DFT results

With transition-state theory on rev-vdW-DF2//r2SCAN+rVV10 (no better than guessing on published processes), we obtain for the initial uptake of (benzene)(1,3-cyclohexadiene)ruthenium with no inhibitor on amorphous MoO3 with 4.1 OH per nm² (a model of molybdenum's native oxide) versus amorphous SiO2 with 4.1 OH per nm² (precursor at 10 Pa) (remark: this method missed its lab check on sticking probabilities; first steps on ideal surfaces, not a film's selectivity; one patch of a glass that a learned potential made; the limits are for a further step that takes 1 s or no time; the slab has a lower form; this approach missed its lab check on selectivity; uptake on SiO2 may be too low; uptake on oxidised Mo is rough) a lower-bound log₁₀ uptake-rate ratio, oxidised Mo/SiO2, at 150 °C of -5.1, a lower-bound log₁₀ uptake-rate ratio, oxidised Mo/SiO2, at 250 °C of -4.2, a lower-bound log₁₀ uptake-rate ratio, oxidised Mo/SiO2, at 350 °C of -4.8, an upper bound of the log10 uptake-rate ratio of oxidised Mo to SiO2 at 150 °C of 6.0, an upper bound of the log10 uptake-rate ratio of oxidised Mo to SiO2 at 250 °C of 2.5 and an upper bound of the log10 uptake-rate ratio of oxidised Mo to SiO2 at 350 °C of 4.3.